PBEsol on HSE06 geometries gives a Hf atom occupying an Al lattice site complexed with a Sc atom occupying an Al lattice site (Hf_{Al}–Sc_{Al}) in 2H-AlN (charge 0, spin 1/2, about C1 symmetry, nucleus: N with 2 Al at 1.83 to 1.85 Å, 1 Hf at 2.02 Å and 1 Sc at 2.07 Å, 2.07 Å from the atom with the most spin) an a_iso(¹⁴N) of 0.21 MHz, a nitrogen-14 anisotropic hyperfine parameter (A∥ − a)/2 of 1.56 MHz, a ¹⁴N quadrupole coupling constant e²qQ/h of 0.88 MHz and an atomic spin population (Voronoi partitioning) of 0.050 electrons.